Formula, Space group, Case, Functional, Remark, Result
solid In(C8H18PS2)3 (C8H18PS2 has SMILES CC(C)CP(=S)([S-])CC(C)C), -, "molecular crystal, space group R-3, 2 formula units per primitive cell", rev-vdW-DF2, this method missed its lab check on differences between like compounds, change in zero-point vibrational energy (ZPVE) upon sublimation -2.3 kJ mol⁻¹
gaseous WO2(OtBu)2, -, name: bis(tert-butoxo)dioxotungsten, B2GP-PLYP-D3(BJ)//ωB97X-D3(BJ), not checked against measurements, first adiabatic ionization energy 9.68 eV; adiabatic electron affinity EA_ad 0.53 eV; vertical electron detachment energy of the anion 1.57 eV
"Si-Si scission of Si(OH)3-SiH2PH2 by HF2⁻, aqueous phase, P:Si cluster model", -, "3 further explicit waters, etchant at 1 mol/L, associative path", ωB97M-V/SMD//B3LYP-D4, "this method missed its lab check; in ωB97M-V/SMD it lies below a neighboring minimum, so is no barrier from that side", "TS3 free energy referenced to the free reactants (H transfer, 25 °C) 29.8 kJ mol⁻¹"
amorphous In-Zn oxide (In:Zn = 1:5), -, "O atom (bonded to 4 Zn; 3.85 Å from the defect) at interstitial H (charge -1; as a hydroxyl; nearest metals Zn at 2.3 Å, Zn at 2.3 Å, Zn at 2.5 Å, Zn at 2.5 Å and In at 2.6 Å)", DFT-r2SCAN, "such values missed their lab check; a learned potential made the glass; it may ionize in a larger cell; metals trap two of the electrons, and in HSE06 such forms are almost never as stable as charge +1", electric quadrupole coupling constant C_Q of the O-17 nucleus 4.29 MHz; asymmetry parameter of the nuclear quadrupole interaction 0.35
cubic SZn, -, "S vacancy defect adjacent to Zn-site Ag, charge -1, atom: Ag with 3 Zn at 2.66 Å and 3 S at 2.75 Å, part of the defect", r²SCAN ΔSCF, "such values missed their lab check, which had only other elements", "Ag 3d BE shift referenced to the silver-on-zinc defect with charge -1 1.29 eV; initial-state component of the Ag 3d XPS chemical shift, referenced to silver substituting for zinc in the -1 charge state 1.58 eV; final-state contribution to the Ag 3d core-level shift relative to Ag on the Zn site in charge state -1 -0.29 eV"
added sulfur atom in amorphous WSi2, -, "in one cell, at the highest saddle of the easiest endless path, with nearby atoms Si 2.11, Si 2.12, Si 2.34, W 2.72 Å away, without zero-point energy", RPBE on rescaled r²SCAN geometries, "not checked against measurements; a most stable site has a host atom moved to another place, and a lower one may have been missed; for H in metallic glasses such barriers are mostly above the measured ones; a learned potential made the glass", activation energy for diffusion 3.33 eV
hydroxylated anatase TiO2(001) slab with 4.7 terminally bound OH per nm² of surface, -, "N atom (bonded to 2 H and C, and to Ti of the surface) of intact adsorbed BuNH2, coverage 0.78 per nm²", r²SCAN on r²SCAN+rVV10 geometries, "the real surface's full reconstruction is left out; at best metastable, as a reacted form is lower", "initial-state Bader charge of N (no core hole) -1.18 e; final-state partial charge on N from Bader analysis, including the charge of the core hole -1.26 e; ΔN_Bader of the adsorbate (core-hole state minus ground state, overestimates charge transfer) 0.19"
AlN, -, "Al-site Si adjacent to Al-site Sc, charge -1, atom: Sc with 4 N at 2.05 to 2.16 Å and 1 Si at 2.59 Å, part of the defect", DFT-r2SCAN, -, ground-state partial charge on scandium from Bader analysis 1.73 e
zinc-blende InAs, F-43m, "Bi on As's site, neutral", DFT-r2SCAN, the host's gap nearly or wholly closes in this functional, on-site IFC of Bi (isotropic) 9.0 eV/Å²
amorphous Ga-Zn oxide (Ga:Zn = 1:2), -, "Zn atom (bonded to 4 O at 1.92 to 2.08 Å), defect-free, quenched sample 3", DFT-r2SCAN, such values missed their lab check; a learned potential made the glass, QCC C_Q for Zn-67 20.0 MHz; asymmetry parameter of the nuclear quadrupole interaction 0.64
reaction Hf(NH3)CpCl3* → Hf(HCl)(NH2)CpCl2* on Hf/N-terminated HfN(100), -, -, optB88-vdW//rev-vdW-DF2, "the same calculation in rev-vdW-DF2 missed its lab check; an adsorbate's ring lies on the surface, and has nearly left its metal; the barrier may be far too high, as the path may not begin at the reactant's lowest pose; a reactant or product has no intact minimum; further bonds break past the saddle", activation barrier relative to the adsorbed reactant 2.14 eV
Cu2Al3, P-3m1, "free-standing 1.43 nm thick (11-20) film, 7 atomic layers, 300 K, current along [0001]", DFT-r2SCAN, not checked against measurements, ballistic conductance per width G/W at -0.2 eV relative to the Fermi level 9.70 G₀/nm; ballistic conductance per width G/W at -0.1 eV relative to the Fermi level 9.55 G₀/nm; ballistic conductance per width G/W at +0.1 eV relative to the Fermi level 8.04 G₀/nm; ballistic conductance per width G/W at +0.2 eV relative to the Fermi level 7.62 G₀/nm